{"compound": "clean Ru(0001) surface", "system": "reaction Ti(NMe2)4 → C8H23N4Ti* + H* (by C-H scission; Ti(NMe2)4 = tetrakis(dimethylamido)titanium) at a full inhibitor layer of aniline (bound by aniline → C6H6N* + ½ H2; 1.9 per nm²), 1.57 nm² periodic slab model", "method": "r2SCAN+rVV10", "remark": "not checked against measurements", "transition-state energy relative to the separated reactants [eV]": -0.33, "energy barrier with respect to the adsorbed state [eV]": 0.66, "ΔE‡ shift of the TS level by the inhibitor (inhibited − uninhibited, best site on each) [eV]": 3.02, "reaction energy from the separated reactants to the adsorbed products [eV]": -1.16}